DFT results

formula & case & functional & remark & result \\
\hline
underdense amorphous InGaZnO$_{4}$ of density 5.53 g/cm³ & In atom (bonded to 4 O; 2.66 Å from the defect) at interstitial H (charge +1; as a hydroxyl; nearest metals Ga at 2.4 Å, In at 2.7 Å, Ga at 2.8 Å, Zn at 2.9 Å and In at 3.5 Å) & DFT (r2SCAN) & such values missed their lab check, which had only other elements; a learned potential made the glass & ¹¹⁵In quadrupolar coupling constant C_Q 242 MHz; asymmetry parameter of the nuclear quadrupole interaction 0.49 \\
gas-phase dissociative electron attachment e⁻ + AlH(OMe) → AlH⁻ + OCH3 & - & ωB97M-V//ωB97X-D3(BJ) & not checked against measurements & 0 K thermochemical limit for the reaction 3.18 eV \\
vacancy of O at the head-to-tail 90° domain wall on (011) in polar orthorhombic (Pca21) HfO2 & a twin that exchanges b and c, by the operation (a,c,b), charge 0, defect at (0.25, 0.75, 0.75) of the non-polar parent's cell, 3-fold O site, one defect per 74 Å² of wall, wall moving with oxygen staying in its cation tetrahedron & PBEsol on r²SCAN+rVV10 geometries & not checked against measurements & domain-wall motion barrier without the defect, for the same wall area 0.079 eV \\
Si(001)-(2×1) surface terminated with hydrogen except at the reaction site & band of the bend of GeH bonded to Ge and two Si (2 modes per cell) at the reacting site after the step SiH4(g) → SiH3* + H* (at the two atoms of one dimer (bare Ge and bare Ge)), cell area 2.4 nm² & r²SCAN+rVV10 & the product may have lower forms & ν̃_harm of the band's lowest-wavenumber component 557 cm^-1; harmonic vibrational frequency of the band's highest mode 575 cm^-1 \\
O vacancy at the 180° domain wall on (100) in polar orthorhombic (Pca2₁) Hf$_{0.5}$Zr$_{0.5}$O$_{2}$ & polar layers in register with no change of tetragonal pattern, alternating cation planes normal to c, defect with q = 0 at (0.25, 0.75, 0.25) referred to the non-polar parent cell, O site in 3-fold coordination, domain boundary area of 51 Å² per defect & r²SCAN on r²SCAN+rVV10 geometries & not checked against measurements & magnitude of ΔE between the domains on either side of the wall 0.021 eV \\
single Ti adatom on α-cristobalite SiO2(101) with 4.9 single silanols per nm² & unreacted with the surface & r²SCAN+rVV10 & this method missed its lab check & energy required to remove the adatom from the surface to vacuum as a free atom 0.95 eV \\
O vacancy with 2 added F atoms near the amorphous Al$_{2}$O$_{3}$/amorphous InGaZn$_{4}$O$_{7}$ interface & in the amorphous Al$_{2}$O$_{3}$, 0.2 Å away from interface 1 & hybrid DFT (HSE06) & one site in one model & spin-only total magnetic moment of the supercell, charge state +1 1 μB; maximum on-site spin moment from Hirshfeld partitioning, on O, charge state +1 0.63 μB \\
amorphous form of Ga$_{2}$O$_{3}$ & Ga atom (bonded to 4 O and 1 H; to 5 O without the defect; 1.78 Å from the defect) at an O vacancy holding two H (charge +2; as one H on metal and a hydroxyl; the missing O was bonded to 3 Ga; nearest metals Ga at 1.8 Å, Ga at 1.8 Å, Ga at 2.6 Å, Ga at 3.1 Å and Ga at 3.5 Å) & DFT (r2SCAN) & not checked against measurements; a learned potential made the glass; without the cell's charged background, about 0.2 eV higher per unit of positive charge; with the core hole its sign may differ & initial-state Ga 1s core-level binding energy shift relative to the Ga average in the defect-free film 0.75 eV; Ga 1s BE shift (initial state only, same atom, defective minus pristine) 0.78 eV \\
subsurface interstitial N under the Si-terminated MnP-type RhSi(011) surface & axes b < a < c, 1.3 N atoms/nm², most stable site up to 2.15 Å deep & r²SCAN+rVV10 on rescaled rev-vdW-DF2 geometries & the same calculation in rev-vdW-DF2 missed its lab check on pure metals & ΔE$_{abs}$ for NH$_{3}$(g) → N(abs) + 3/2 H$_{2}$(g) (negative if exothermic) 2.77 eV; relative energy (on-surface nitrogen taken as zero) 1.14 eV \\
beta-N$_{4}$Si$_{3}$ & Ge$_\text{Si}$, charge state 0, 1×10²⁰ defects per cm³ & PBEsol (partly with r²SCAN force constants) + T-matrix and Boltzmann transport & the same calculation in r2SCAN missed its lab check; this method makes the pure crystal's conductivity far too high & average inverse phonon lifetime due to defects at 2 THz 0.65 ns⁻¹; average inverse phonon lifetime due to defects at 3 THz 6.7 ns⁻¹; average inverse phonon lifetime due to defects at 4 THz 23 ns⁻¹; average inverse phonon lifetime due to defects at 6 THz 150 ns⁻¹; average inverse phonon lifetime due to defects at 8 THz 94 ns⁻¹; average inverse phonon lifetime due to defects at 12 THz 79 ns⁻¹ \\
HfCl$_{4}$ adsorption complex on clean Au(111) & molecularly adsorbed at 0.86 per nm² & r²SCAN+rVV10 & the real surface's reconstruction is left out & min. d(Hf–Au), adsorbate Hf to surface Au 2.82 Å; min. d(Cl–Au), adsorbate Cl to surface Au 2.64 Å; largest-magnitude change in Hf-Cl bond length on adsorption (signed) 0.163 Å \\
an adlayer of NiCp on Si-terminated NiSi2(111) & 1.54 nm² cell & rev-vdW-DF2 & not checked against measurements & E$_{form}$ per adsorbate (mean, 0.7 nm⁻², reference states Ni(s), CH$_{4}$(g), H$_{2}$(g)) 4.63 eV; E$_{form}$ per adsorbate (mean, 1.3 nm⁻², reference states Ni(s), CH$_{4}$(g), H$_{2}$(g)) 4.59 eV; E$_{form}$ per adsorbate (mean, 2.0 nm⁻², reference states Ni(s), CH$_{4}$(g), H$_{2}$(g)) 4.61 eV; E$_{form}$ per adsorbate (mean, 2.6 nm⁻², reference states Ni(s), CH$_{4}$(g), H$_{2}$(g)) 4.59 eV; E$_{form}$ per adsorbate (mean, 3.9 nm⁻², reference states Ni(s), CH$_{4}$(g), H$_{2}$(g)) 5.26 eV \\